Simulation summary

PET-OMAD-S (machine-learned potential) run on AgSb [Pmma] finished: atomic volume = 21.9 Å^3/atom
rVV10+SOC run on YbPtPb2 [P4/mmm] finished: calculated bandgap energy = 0.00 eV
PET-OMat-S+D3(BJ) (machine-learned potential) run on Al2BeTe4 [I-4] finished: atomic volume = 27.9 Å^3/atom
r2SCAN run on Sn2Ir2Mg [Pmmn] finished: atomic volume = 18.8 Å^3/atom
r2SCAN run on rocksalt hafnium nitride [Fm-3m] finished: electronic DOS in a window of about ±0.4 eV centered on the Fermi energy = 0.294 states/eV per atom
r2SCAN run on CuLiBaO2 [P-4m2], m/n superlattice, m = 2, n = 2 finished: average electron effective mass = 0.49 mₑ
PET-MAD-S 1.6 (machine-learned potential) run on In3AuPt [P2/m], m/n superlattice, m = 1, n = 1 finished: Hill-averaged shear modulus G_H = 20.65 GPa, modulus of elasticity (Hill average) = 56.84 GPa, Hill-averaged Poisson ratio = 0.376, isotropic aggregate V_P = 3.010 km/s, transverse acoustic velocity v_T in polycrystalline form = 1.341 km/s, Debye temperature from elastic constants = 162.5 K
LAK run on InCdAgS3 [Cm] (remark: doubtful: it includes the strain energy of another functional's geometry) finished: E_f = -0.78 eV atom⁻¹